Simulation summary

amorphous Zn79Ga21 oxide by r2SCAN+rVV10 (remark: a learned potential made the glass; this method failed its lab check; its conductivities tend to be low) => Allen–Feldman thermal conductivity κAF at T = 600 K 0.819 W m⁻¹ K⁻¹